Compound, Symmetry, Functional, Result
Au9Mg3Y2, C222, r2SCAN, PDOS(EF) of yttrium 4d orbitals per eV per atom of Y 0.95; PDOS(EF) of gold 5d orbitals per eV per atom of Au 0.054
MgZn12Ga6, R-3, r2SCAN, formation energy per atom 0.06 eV/atom